{"formula": "NbV2C2(01-18) surface", "sg": "R-3m", "xc": "r2SCAN", "work function [eV]": 3.77}